First-principles data

Within r2SCAN, BaAg2CrS4 (space group I222) is found to have a net magnetic moment μ of 0.25 Bohr magnetons per atom. Ni6GeS2 (space group No. 107) was studied in r2SCAN, where its net magnetic moment μ equals 0.02 Bohr magnetons per atom. ZrTiBi (space group No. 63) was studied in r2SCAN, where its net magnetic moment μ equals 0.31 Bohr magnetons per atom. NbNiIrGa (space group No. 119) was studied in r2SCAN, where its net magnetic moment μ equals 0.25 Bohr magnetons per atom. Within r2SCAN, V3PdPt12 (space group No. 123) is found to have a net magnetic moment μ of 0.00 Bohr magnetons per atom. ZnV3O7 (space group No. 62) was studied in r2SCAN+U, where its net magnetic moment μ equals 0.27 Bohr magnetons per atom. Within r2SCAN, Sc2HfZn (space group No. 123) is found to have a net magnetic moment μ of 0.00 Bohr magnetons per atom. Within r2SCAN, Ti2FeNiPt2Al2 (space group P-4m2) is found to have a net magnetic moment μ of 0.00 Bohr magnetons per atom. VRh6Ga (space group P4/mmm) was studied in r2SCAN, where its net magnetic moment μ equals 0.00 Bohr magnetons per atom. Y4CoAg (space group No. 216) was studied in r2SCAN, where its net magnetic moment μ equals 0.00 Bohr magnetons per atom. KPuVO5 (space group No. 15) was studied in r2SCAN+U, where its net magnetic moment μ equals 0.50 Bohr magnetons per atom. Within r2SCAN+rVV10, CaYBi (space group No. 139) is found to have a net magnetic moment μ of 0.22 Bohr magnetons per atom. Within r2SCAN+U+rVV10, PbCrSn2Cl8 (space group No. 2) is found to have a net magnetic moment μ of 0.00 Bohr magnetons per atom. Within r2SCAN, AmOF (space group No. 166) is found to have a net magnetic moment μ of 0.00 Bohr magnetons per atom. LiTl2MnF6 (space group No. 139) was studied in r2SCAN+U, where its net magnetic moment μ equals 0.40 Bohr magnetons per atom. Ce3Sn5 (space group No. 63) was studied in r2SCAN, where its net magnetic moment μ equals 0.43 Bohr magnetons per atom. Within r2SCAN, CrMnRh6 (space group No. 187) is found to have a net magnetic moment μ of 0.00 Bohr magnetons per atom. Within r2SCAN, Mn2Pd9As (space group P4/mmm) is found to have a net magnetic moment μ of 0.83 Bohr magnetons per atom. Within r2SCAN, Mn2Co4GaSi (space group No. 166) is found to have a net magnetic moment μ of 1.14 Bohr magnetons per atom. Cs4CrCl6 (space group No. 128) was studied in r2SCAN+U+rVV10, where its net magnetic moment μ equals 0.36 Bohr magnetons per atom. Within r2SCAN, La2YAl (space group P4mm) is found to have a net magnetic moment μ of 0.00 Bohr magnetons per atom. Within r2SCAN, Gd(HF)(BF4)2F (space group No. 11) is found to have a net magnetic moment μ of 0.00 Bohr magnetons per atom. FeCo3Zn2 (space group No. 65) was studied in r2SCAN, where its net magnetic moment μ equals 0.00 Bohr magnetons per atom. Within r2SCAN, Ba3In2NpO9 (space group P-3m1) is found to have a net magnetic moment μ of 0.00 Bohr magnetons per atom. GeVTe4 (space group Cmc21) was studied in r2SCAN+rVV10, where its net magnetic moment μ equals 0.00 Bohr magnetons per atom. Tl6MnBr8 (space group No. 225) was studied in r2SCAN+U+rVV10, where its net magnetic moment μ equals 0.00 Bohr magnetons per atom. Within r2SCAN, EuPdSbO6 (space group P-31c) is found to have a net magnetic moment μ of 0.67 Bohr magnetons per atom. Within r2SCAN, MnCu6Au2 (space group No. 12) is found to have a net magnetic moment μ of 0.00 Bohr magnetons per atom. Within r2SCAN, FeNi5Pt6 (space group No. 65) is found to have a net magnetic moment μ of 0.85 Bohr magnetons per atom. K4NpF10 (space group No. 87) was studied in r2SCAN, where its net magnetic moment μ equals 0.07 Bohr magnetons per atom. Ta2MnPd8 (space group No. 12) was studied in r2SCAN, where its net magnetic moment μ equals 0.00 Bohr magnetons per atom. Within r2SCAN, bcc La is found to have a net magnetic moment μ of 0.56 Bohr magnetons per atom.